First-principles data

With HSE06 ΔSCF on r²SCAN+rVV10 geometries, we obtain for a surface O atom (bonded to 3 Hf, and to Al of the adsorbate; 3.1 Å below the adsorbate-free surface's top heavy atom) beside intact adsorbed AlEt3 on amorphous HfO2 bearing 6.7 fluorine atoms per square nanometer (coverage 0.84 per nm²) (remark: its lab check passed, but had no case like this; one small patch, and a learned potential made the glass; the surface is metastable, as it has a lower form) an O 1s binding energy (referenced to the vacuum level of the adsorbate-free surface, calibrated to one measured line) of 536.50 eV and an O 1s CLS relative to the substrate component of 0.88 eV.